DFT results

## β-Al2Te3 in P21/c, Na on Al's site
the study of a defect in DD-RSH-CAM (with r²SCAN+rVV10's lattice and size correction) results
EA − E_VBM of the defect (DD-RSH-CAM): 0.89 eV
deepest defect level from the nearest band edge (DD-RSH-CAM): 0.89 eV

## tetraarsenic pentasulfide in P2_1/m, #11, H interstitial defect
the study of a defect in DD-RSH-CAM (on r²SCAN+rVV10's structures) results
EA − E_VBM of the defect (DD-RSH-CAM): 1.98 eV
deepest defect level from the nearest band edge (DD-RSH-CAM): 0.97 eV
interstitial H donor level below the CBM (DD-RSH-CAM): 0.97 eV

## CdAs2O6 in P-31m, Ge on As's site
the study of a defect in DD-RSH-CAM (on r²SCAN+rVV10's structures) results
EA − E_VBM of the defect (DD-RSH-CAM): 2.21 eV
deepest defect level from the nearest band edge (DD-RSH-CAM): 2.21 eV

## Tl2BaO2 in R-3m, #166, H interstitial defect
the study of a defect in DD-RSH-CAM (with r²SCAN+rVV10's lattice and size correction) results
EA − E_VBM of the defect (DD-RSH-CAM): 2.43 eV
deepest defect level from the nearest band edge (DD-RSH-CAM): 0.34 eV
interstitial H donor level below the CBM (DD-RSH-CAM): 0.34 eV
DD-RSH-CAM formation energy of H_i⁺ at the VBM referenced to H2 gas: -1.84 eV

## Ag2HgSnTe3S in Cm, #8, antisite Ag on the Sn sublattice
the study of a defect in DD-RSH-CAM (with r²SCAN+rVV10's lattice and size correction) results
EA − E_VBM of the defect (DD-RSH-CAM): 0.19 eV
deepest defect level from the nearest band edge (DD-RSH-CAM): 0.19 eV

## Ag2HgGeTe2Se2 in C2, #5, Cu substitutional on Hg
the study of a defect in DD-RSH-CAM (with r²SCAN+rVV10's lattice and size correction) results
EA − E_VBM of the defect (DD-RSH-CAM): 0.07 eV
deepest defect level from the nearest band edge (DD-RSH-CAM): 0.07 eV

## AgZnGaTe3 in Cm, #8, S interstitial defect
the study of a defect in DD-RSH-CAM (with r²SCAN+rVV10's lattice and size correction) results
EA − E_VBM of the defect (DD-RSH-CAM): 1.28 eV
deepest defect level from the nearest band edge (DD-RSH-CAM): 0.01 eV

## tritin octafluoride in P2_1/c, #14, H interstitial defect
the study of a defect in DD-RSH-CAM (with r²SCAN+rVV10's lattice and size correction) results
EA − E_VBM of the defect (DD-RSH-CAM): 3.63 eV
deepest defect level from the nearest band edge (DD-RSH-CAM): 2.80 eV
interstitial H donor level below the CBM (DD-RSH-CAM): 2.80 eV
DD-RSH-CAM formation energy of H_i⁺ at the VBM referenced to H2 gas: -1.92 eV

## LiCaN in Pnma, #62, H interstitial defect
the study of a defect in DD-RSH-CAM (on r²SCAN+rVV10's structures) results
EA − E_VBM of the defect (DD-RSH-CAM): 2.40 eV
deepest defect level from the nearest band edge (DD-RSH-CAM): 0.52 eV
interstitial H donor level below the CBM (DD-RSH-CAM): 0.52 eV

## ZnIn2SnAs4 in I-42m, #121, As vacancy
the study of a defect in DD-RSH-CAM (with r²SCAN+rVV10's lattice and size correction) results
EA − E_VBM of the defect (DD-RSH-CAM): 0.52 eV
ΔE between deepest V_anion level and nearest band edge (DD-RSH-CAM): 0.26 eV
donor ionisation energy EC − ED calculated with DD-RSH-CAM: 0.26 eV

## stannous telluride in Pnma, #62, Na substitutional on Sn
a hydrogen-like model (on r²SCAN+rVV10's band mass) results
remark: a hydrogen-like estimate
EA − E_VBM of the defect (DD-RSH-CAM): 0.00 eV
deepest defect level from the nearest band edge (DD-RSH-CAM): 0.00 eV

## zinc-blende gallium monoarsenide, antisite Ga on the As sublattice
the study of a defect in DD-RSH-CAM (with r²SCAN's lattice and size correction) results
EA − E_VBM of the defect (DD-RSH-CAM): 0.69 eV
deepest defect level from the nearest band edge (DD-RSH-CAM): 0.69 eV

## Mg3ZnSe4 in P-43m, #215, Se vacancy
the study of a defect in DD-RSH-CAM (with r²SCAN+rVV10's lattice and size correction) results
EA − E_VBM of the defect (DD-RSH-CAM): 3.89 eV
deepest defect level from the nearest band edge (DD-RSH-CAM): 1.62 eV
EC − ED of the anion vacancy (DD-RSH-CAM): 1.62 eV

## cinnabar-type mercury(II) telluride, Te vacancy
the study of a defect in DD-RSH-CAM (with r²SCAN+rVV10's lattice and size correction) results
EA − E_VBM of the defect (DD-RSH-CAM): 0.79 eV
ΔE between deepest V_anion level and nearest band edge (DD-RSH-CAM): 0.28 eV
donor ionisation energy EC − ED calculated with DD-RSH-CAM: 0.57 eV

## BiOS in I4/mmm, #139, K substitutional on Bi
a hydrogen-like model (on r²SCAN+rVV10's band mass) results
remark: a hydrogen-like estimate
EA − E_VBM of the defect (DD-RSH-CAM): 0.00 eV
deepest defect level from the nearest band edge (DD-RSH-CAM): 0.01 eV

## LaCuW2O8 in P-1, #2, N substitutional on O
the study of a defect in DD-RSH-CAM (on r²SCAN's structures) results
EA − E_VBM of the defect (DD-RSH-CAM): 2.62 eV

## CuAu-ordered Ga2AsP in P-4m2, #115, H interstitial defect
the study of a defect in DD-RSH-CAM (with r²SCAN's lattice and size correction) results
EA − E_VBM of the defect (DD-RSH-CAM): 1.14 eV
deepest defect level from the nearest band edge (DD-RSH-CAM): 0.77 eV
interstitial H donor level below the CBM (DD-RSH-CAM): 0.77 eV
DD-RSH-CAM formation energy of H_i⁺ at the VBM referenced to H2 gas: 1.14 eV

## Zn3In2S6 in P3m1, #156, S vacancy
the study of a defect in DD-RSH-CAM (in r²SCAN+rVV10's lattice) results
EA − E_VBM of the defect (DD-RSH-CAM): 0.37 eV
ΔE between deepest V_anion level and nearest band edge (DD-RSH-CAM): 0.42 eV

## Zn4Se3S in P-43m, #215, H interstitial defect
the study of a defect in DD-RSH-CAM (with r²SCAN's lattice and size correction) results
EA − E_VBM of the defect (DD-RSH-CAM): 2.25 eV
deepest defect level from the nearest band edge (DD-RSH-CAM): 0.96 eV
interstitial H donor level below the CBM (DD-RSH-CAM): 0.96 eV
DD-RSH-CAM formation energy of H_i⁺ at the VBM referenced to H2 gas: 0.17 eV

## 2H-SiC in P63mc, interstitial O
the study of a defect in DD-RSH-CAM (with r²SCAN's lattice and size correction) results
EA − E_VBM of the defect (DD-RSH-CAM): 2.77 eV
deepest defect level from the nearest band edge (DD-RSH-CAM): 0.67 eV

## KLi2PSe4 in I-42m, #121, H interstitial defect
the study of a defect in DD-RSH-CAM (on r²SCAN+rVV10's structures) results
EA − E_VBM of the defect (DD-RSH-CAM): 2.25 eV
deepest defect level from the nearest band edge (DD-RSH-CAM): 0.81 eV
interstitial H donor level below the CBM (DD-RSH-CAM): 0.81 eV

## dimorphite (tetraarsenic trisulfide), H interstitial defect
the study of a defect in DD-RSH-CAM (with r²SCAN+rVV10's lattice and size correction) results
EA − E_VBM of the defect (DD-RSH-CAM): 1.93 eV
deepest defect level from the nearest band edge (DD-RSH-CAM): 1.50 eV
interstitial H donor level below the CBM (DD-RSH-CAM): 1.50 eV
DD-RSH-CAM formation energy of H_i⁺ at the VBM referenced to H2 gas: -0.02 eV

## chalcopyrite magnesium germanium diarsenide, H interstitial defect
the study of a defect in DD-RSH-CAM (with r²SCAN+rVV10's lattice and size correction) results
EA − E_VBM of the defect (DD-RSH-CAM): 1.21 eV
deepest defect level from the nearest band edge (DD-RSH-CAM): 0.57 eV
interstitial H donor level below the CBM (DD-RSH-CAM): 0.57 eV
DD-RSH-CAM formation energy of H_i⁺ at the VBM referenced to H2 gas: 0.70 eV

## β-GaS in P63/mmc, interstitial H
the study of a defect in DD-RSH-CAM (with r²SCAN+rVV10's lattice and size correction) results
EA − E_VBM of the defect (DD-RSH-CAM): 1.38 eV
deepest defect level from the nearest band edge (DD-RSH-CAM): 1.38 eV
interstitial H donor level below the CBM (DD-RSH-CAM): 1.39 eV
DD-RSH-CAM formation energy of H_i⁺ at the VBM referenced to H2 gas: 0.64 eV